r²SCAN+rVV10 predicts that h-BN-like ZnS with 25% Cd substitution on the cation sublattice, layers constrained to be planar (no applied stress, one SQS realization with cell contents Zn36Cd12S48) has a mean Bader net atomic charge on zinc of 1.00 e, a mean Bader net atomic charge on cadmium of 0.98 e and a mean Bader net atomic charge on sulfur of -1.00 e.

r²SCAN+rVV10 predicts that layered hexagonal ZnO co-doped with 16.7 cat% Li and 16.7 cat% Y, held flat (no applied stress, one SQS realization with cell contents Zn32Li8Y8O48) has a mean Bader net atomic charge on zinc of 1.29 e, a mean Bader net atomic charge on lithium of 0.90 e, a mean Bader net atomic charge on yttrium of 2.15 e and a mean Bader net atomic charge on oxygen of -1.37 e.

r²SCAN+rVV10 gives layered hexagonal (held flat) ZnO with Na on 4.17% of the cation sites and Ga on 4.17% of the cation sites (stress-free, one quasi-random Zn44Na2Ga2O48 cell) a mean Bader net atomic charge on zinc of 1.31 e, a mean Bader net atomic charge on sodium of 0.85 e, a mean Bader net atomic charge on gallium of 1.94 e and a mean Bader net atomic charge on oxygen of -1.32 e.

r²SCAN+rVV10 gives magnesium-doped wurtzite ZnS (41.7% of cation sites) (no applied stress, one SQS realization with cell contents Zn28Mg20S48) a mean Bader net atomic charge on zinc of 0.97 e, a mean Bader net atomic charge on magnesium of 1.67 e and a mean Bader net atomic charge on sulfur of -1.27 e.

r²SCAN+rVV10 predicts that cadmium-doped wurtzite ZnO (8.33% of cation sites) ((0001) thin film under -1% biaxial strain, one quasirandom Zn44Cd4O48 supercell) has a mean Bader net atomic charge on zinc of 1.29 e, a mean Bader net atomic charge on cadmium of 1.21 e and a mean Bader net atomic charge on oxygen of -1.28 e.

r²SCAN+rVV10 predicts that ZB Zn0.67Mg0.33O containing 4.17% beryllium (cation basis) (no applied stress, one SQS realization with cell contents Zn30Mg16Be2O48) has a mean Bader net atomic charge on zinc of 1.26 e, a mean Bader net atomic charge on magnesium of 1.73 e, a mean Bader net atomic charge on beryllium of 1.76 e and a mean Bader net atomic charge on oxygen of -1.44 e.

r²SCAN+rVV10 predicts that ZnO with 2.08% of anion sites occupied by S, in the layered hexagonal form held flat (fully relaxed Zn48O47S supercell) has a mean Bader net atomic charge on zinc of 1.30 e, a mean Bader net atomic charge on oxygen of -1.31 e and a mean Bader net atomic charge on sulfur of -1.01 e.

r²SCAN+rVV10 gives w-Zn0.67Mg0.33O with 4.17% Ti and 4.17% compensating vacancies on the cation sublattice (no applied stress, one SQS realization with cell contents Zn28Mg16Ti2O48) a mean Bader net atomic charge on zinc of 1.28 e, a mean Bader net atomic charge on magnesium of 1.74 e, a mean Bader net atomic charge on titanium of 2.27 e and a mean Bader net atomic charge on oxygen of -1.42 e.

r²SCAN+rVV10 gives Si-doped rocksalt ZnO with Si on 4.17% of cation sites and charge-compensating cation vacancies on 4.17% (no applied stress, one SQS realization with cell contents Zn44Si2O48) a mean Bader net atomic charge on zinc of 1.34 e, a mean Bader net atomic charge on silicon of 3.29 e and a mean Bader net atomic charge on oxygen of -1.36 e.

r²SCAN+rVV10 gives zinc blende Zn0.67Mg0.33O with Sn on 4.17% of the cation sites and compensating vacancies on 4.17% of the cation sites (stress-free, one quasi-random Zn28Mg16Sn2O48 cell) a mean Bader net atomic charge on zinc of 1.27 e, a mean Bader net atomic charge on magnesium of 1.73 e, a mean Bader net atomic charge on tin of 2.36 e and a mean Bader net atomic charge on oxygen of -1.42 e.